Within r2SCAN, Cu₂CdGeSe₂S₂ (space group C2) is found to have a rms displacement at 298 K (S, a) of 0.096 Å, a rms displacement at 298 K (S, b) of 0.100 Å and a rms displacement at 298 K (S, c) of 0.101 Å. Within r2SCAN + spin-orbit coupling, Rh₂FeGa (space group P4/mmm) is found to have a magnetic anisotropy constant of -0.19 MJ/m³ and a magnetic anisotropy energy of -0.062 meV per magnetic atom. N-type conduction in ordered Bi₂Te₁.₅S₁.₅ (space group R3m) was studied in HSE06 + spin-orbit coupling, where its highest power factor over relaxation time (300 K) equals 0.97 ×10¹⁰ W/(m K² s), its highest power factor over relaxation time (600 K) equals 3.1 ×10¹⁰ W/(m K² s) and its highest power factor over relaxation time (900 K) equals 6.8 ×10¹⁰ W/(m K² s). Positive charge carriers (holes) in CuPtRhS₄ (space group Imma) was studied in HSE06 + spin-orbit coupling, where its highest power factor over relaxation time (300 K) equals 33 ×10¹⁰ W/(m K² s), its highest power factor over relaxation time (600 K) equals 52 ×10¹⁰ W/(m K² s) and its highest power factor over relaxation time (900 K) equals 59 ×10¹⁰ W/(m K² s). amorphous Sb21Ge8Si6Se65 was studied in HSE06 (remark: a learned potential made the glass), where its calculated gap without tail states equals 2.322 eV. ordered In₁.₅Ga₀.₅O₃ (space group Ia-3) (at a temperature of 600 K) was studied in r2SCAN, where its lattice thermal conductivity equals 4.1 W/(m K), its isotopically pure lattice thermal conductivity equals 4.1 W/(m K), its lattice thermal conductivity in 100 nm grains equals 3.2 W/(m K), its lattice thermal diffusivity equals 1.3 mm²/s, its isochoric heat capacity equals 3.16 MJ/(m³ K) and its heat capacity weighted anharmonic linewidth percent of frequency equals 5.2. Within r2SCAN shifted to the HSE06 gap, RbNa₈Ga₃P₆ (space group Pnma) is found to have an onset of direct absorption at 10 per μm of 2.61 eV. Within r2SCAN + spin-orbit coupling, Ca3MnNi8 (space group R3m) is found to have an orbital moments (spins along c, Mn) of 0.011 μB and an orbital moments (spins along a, Mn) of 0.012 μB. The 197Au Mössbauer parameters of La₂Pd₄AuAs₃ (space group P-4m2) was studied in r2SCAN, where its quadrupole splitting (Au) equals 1.40 mm/s, its field gradient Vzz (Au) equals 13.2 ×10²¹ V/m² and its field gradient's asymmetry (Au) equals 0.00. LaFeN₃ (space group C2/m) was studied in r2SCAN + spin-orbit coupling, where its orbital moments (spins along [−0.99 0.03 1], Fe) equals 0.033 μB and its orbital moments (spins along [0.54 −0.09 1], Fe) equals 0.048 μB. Y₄CoCu₃ (space group Pmm2) was studied in r2SCAN, where its mean spins by Hirshfeld partitioning (Co) equals 1.17 μB. Within r2SCAN + spin-orbit coupling, NiPdPtAl (space group Pmmm) is found to have an orbital moments (spins along c, Ni) of 0.040 μB, an orbital moments (spins along c, Pd) of 0.008 μB, an orbital moments (spins along c, Al) of 0.000 μB and an orbital moments (spins along b, Ni) of 0.001 μB. Within r2SCAN, La₆AuIn (space group I4/mmm) is found to have a field gradient Vzz (Au) of -5.29 ×10²¹ V/m², a field gradient's asymmetry (Au) of 0.00, a quadrupole coupling size (Au) of 70.0 MHz and a highest NQR line (Au) of 35.0 MHz. Within r2SCAN, Co4IrS8 (space group C2/m) is found to have a field gradient Vzz (Ir) of 7.08 ×10²¹ V/m², a field gradient's asymmetry (Ir) of 0.42, a quadrupole coupling size (Ir) of 140 MHz and a highest NQR line (Ir) of 71.8 MHz. Within r2SCAN, RhPd₃Pt₈ (space group P1) is found to have a field gradient's asymmetry (Rh) of 0.40. Nickel substituting for tantalum (Ni_{Ta}) in amorphous O₇₁.₄₃Ta₂₈.₅₇ (averaged over sites) was studied in HSE06 (remark: this method failed its lab check; a learned potential made the glass; only 3 of 6 sites gave a value), where its effective correlation energy U (charge -3) equals 2.90 eV. Hafnium substituting for bismuth (Hf_{Bi}) in bismuth pentafluoride (space group I4/m) (at the chemical potentials of the host's decomposition phases) was studied in r2SCAN+rVV10 with HSE06 band edges, where its formation energy with Fermi level in mid gap equals 2.10 eV. Within r2SCAN, the 193Ir Mössbauer parameters of Hf₂IrGa₂ (space group P4/mnc) is found to have a quadrupole splitting (Ir) of 0.82 mm/s, a field gradient Vzz (Ir) of 5.31 ×10²¹ V/m² and a field gradient's asymmetry (Ir) of 0.00. Within r2SCAN + spin-orbit coupling, GdP₅ (space group P2₁/m) is found to have an orbital moments (spins along [0.08 0 1], Gd) of 0.014 μB and an orbital moments (spins along b, Gd) of 0.010 μB. An oxygen-site vacancy neighboring hafnium substituting for gallium (V_{O}–Hf_{Ga}) in monoclinic gallium oxide was studied in r2SCAN (remark: Hf_Ga–v_O(+3) is lower with its parts further apart; Hf_Ga–v_O(+2) is lower with its parts further apart), where its metastable transition level above valence band (+3/+2) equals 2.10 eV. Ca₃Ga₂Bi₄ (space group C2/c) was studied in r2SCAN+rVV10, where its states at Fermi level with spin-orbit coupling equals 0.09 per eV per atom. Within r2SCAN + spin-orbit coupling, YCrFeSi₂ (space group I-4m2) is found to have an orbital moments (spins along c, Cr) of -0.001 μB, an orbital moments (spins along c, Fe) of 0.053 μB, an orbital moments (spins along a, Cr) of -0.003 μB and an orbital moments (spins along a, Fe) of 0.053 μB. Within r2SCAN, SrPtGa₂ (space group Cmcm) is found to have a field gradient Vzz (Pt) of -8.32 ×10²¹ V/m² and a field gradient's asymmetry (Pt) of 0.80. The 193Ir Mössbauer spectrum of HfIrPt (space group Cmcm) was studied in r2SCAN, where its quadrupole splitting (Ir) equals -2.14 mm/s, its field gradient Vzz (Ir) equals -13.7 ×10²¹ V/m² and its field gradient's asymmetry (Ir) equals 0.23.